First-principles data

α-Al2O3 (R-3c), interstitial H next to interstitial H, charge +1, spin 1/2, about C1 symmetry
functional: hybrid DFT (HSE06)
remark: this charge is never the stable one
net spin on all the Al atoms: 0.01 electrons
net spin on all the H atoms: 0.56 electrons
net spin on all the O atoms: 0.43 electrons